DFT-HSE06 run on LiNbO3-type lithium tantalate, B atom occupying an O lattice site (B_O) (remark: an unsure finite-size correction; the host's gap is unsure) finished: charge-state transition level (3+/5+) referenced to the VBM = 3.91 eV, charge-state transition level (3+/5+) under the CBM = 1.58 eV
DD-RSH-CAM run on α-silicon nitride, P atom occupying a N lattice site (P_N), 6c Wyckoff site, 3 Si neighbors, mean distance 1.73 Å (remark: not converged with the cell's size; a charge may not be stable; the carriers may be the host's own) finished: charge-state transition level (3+/4+) referenced to the VBM = 0.22 eV, charge-state transition level (3+/4+) under the CBM = 7.03 eV, charge-state transition level (2+/3+) referenced to the VBM = 0.24 eV, charge-state transition level (2+/3+) under the CBM = 7.01 eV
DFT-HSE06 run on Cl_Se point defect in suspended monolayer InSe (remark: a shallow level, mostly set by the cell's size; depends on the cell's size; such values missed their lab check) finished: charge-state transition level (0/1+) referenced to the VBM = 1.86 eV, charge-state transition level (0/1+) under the CBM = 0.41 eV, (+1/0) charge transition level relative to the vacuum level = -4.57 eV
r2SCAN with HSE06 band edges run on cubic strontium titanate (Pm-3m, #221), interstitial Cr atom (Cr_i) (remark: a lower state may be missing; less sure for a partly filled d or f shell; a charge may not be stable; the host's gap is unsure) finished: charge-state transition level (3+/4+) referenced to the VBM = 1.74 eV, charge-state transition level (3+/4+) under the CBM = 1.59 eV, charge-state transition level (2+/3+) referenced to the VBM = 1.75 eV, charge-state transition level (2+/3+) under the CBM = 1.58 eV
dielectric-dependent range-separated hybrid r2SCAN run on O_Cl point defect in suspended monolayer BiOCl (remark: such values missed their lab check) finished: charge-state transition level (1-/0) referenced to the VBM = 1.75 eV, charge-state transition level (1-/0) under the CBM = 3.18 eV, (0/-1) charge transition level relative to the vacuum level = -7.05 eV
DFT-HSE06 run on sapphire (alumina), interstitial Si atom (Si_i) (remark: a lower state may be missing; the host's gap may be too narrow; this method missed its lab check) finished: charge-state transition level (3+/4+) referenced to the VBM = 4.14 eV, charge-state transition level (3+/4+) under the CBM = 3.97 eV, charge-state transition level (2+/3+) referenced to the VBM = 4.44 eV, charge-state transition level (2+/3+) under the CBM = 3.67 eV, charge-state transition level (0/2+) referenced to the VBM = 5.96 eV, charge-state transition level (0/2+) under the CBM = 2.15 eV
DFT-r2SCAN run on interstitial Ni in amorphous CaMgSi2O6, energetically preferred site of each cell, arithmetic mean over cells (remark: not checked against measurements; a learned potential made the glass; charge or spin leaves the guest in some cells; inside a band) finished: charge-state transition level (2+/3+) referenced to the VBM = -0.54 eV
r2SCAN+rVV10 run on Fe adatom defect in free-standing monolayer phosphorene (remark: depends on the cell's size; the same atoms are lower as another defect; such values missed their lab check) finished: charge-state transition level (1-/0) referenced to the VBM = 1.31 eV, charge-state transition level (1-/0) under the CBM = -0.28 eV, (0/-1) charge transition level relative to the vacuum level = -3.88 eV
r2SCAN+rVV10 with HSE06 band edges run on GeAsSe (Pnna, #52), interstitial Co atom (Co_i) (remark: a lower state may be missing; less sure for a partly filled d or f shell; a charge may not be stable) finished: charge-state transition level (0/1+) referenced to the VBM = 1.62 eV, charge-state transition level (0/1+) under the CBM = 0.65 eV, charge-state transition level (1-/0) referenced to the VBM = 1.76 eV, charge-state transition level (1-/0) under the CBM = 0.51 eV
DFT-HSE06 run on carbon (Fd-3m, #227), Sc substitutional (Sc_C) (remark: less sure for a partly filled d or f shell; the host's gap may be too narrow; not checked against measurements) finished: charge-state transition level (0/1+) referenced to the VBM = 0.71 eV, charge-state transition level (0/1+) under the CBM = 4.59 eV, charge-state transition level (1-/0) referenced to the VBM = 2.01 eV, charge-state transition level (1-/0) under the CBM = 3.29 eV
DFT-r2SCAN run on monoclinic hafnium oxide (P2_1/c, #14), complex formed by a Ti atom occupying a Hf lattice site and a F atom occupying an O lattice site (Ti_Hf–F_O), most stable configuration of each charge state (remark: not checked against measurements) finished: charge-state transition level (1-/0) referenced to the VBM = 4.11 eV, pressure coefficient of the energy separation from the VBM up to the (0/-1) level = 31 meV/GPa, d(EC − ET)/dp, 0/-1 level = -26 meV/GPa
DFT-HSE06 run on wurtzite CdSe (P63mc), Sb on Cd's site (remark: spin-orbit coupling matters here, and is left out; a charge may not be stable) finished: charge-state transition level (1+/2+) referenced to the VBM = 0.25 eV, charge-state transition level (1+/2+) under the CBM = 1.33 eV
DD-r2SCAN run on beta-gallium oxide, interstitial N atom (N_i), spin-polarized, total moment 1 μB at charge state +4 and 0 μB at charge state +3 (remark: the same atoms are lower as another defect) finished: charge-state transition level (3+/4+) referenced to the VBM = 1.16 eV, charge-state transition level (3+/4+) under the CBM = 4.38 eV
DD-r2SCAN run on silicon, Zn substitutional (Zn_Si), most stable configuration of each charge state finished: charge-state transition level (2-/1-) referenced to the VBM = 0.63 eV, pressure coefficient of the energy separation from the VBM up to the (-1/-2) level = -3 meV/GPa, d(EC − ET)/dp, -1/-2 level = -14 meV/GPa [measured: Si (Fd-3m): defect level above the valence band 0.56 eV (for Zn, acceptor, second of two levels)]
r2SCAN+rVV10 with HSE06 band edges run on cadmium telluride, Fe atom occupying a Cd lattice site (Fe_Cd) (remark: spin-orbit coupling matters here, and is left out; less sure for a partly filled d or f shell; this method missed its lab check) finished: charge-state transition level (0/1+) referenced to the VBM = 0.44 eV, charge-state transition level (0/1+) under the CBM = 1.14 eV [measured: CdTe (F-43m): defect level above the valence band 0.13 eV (for Fe, donor (0/+), substitutional on cation site)]
dielectric-dependent range-separated hybrid r2SCAN run on S_Pt point defect in suspended monolayer 1T-PtS2 (remark: such values missed their lab check) finished: charge-state transition level (1-/0) referenced to the VBM = 2.89 eV, charge-state transition level (1-/0) under the CBM = 0.28 eV, (0/-1) charge transition level relative to the vacuum level = -4.38 eV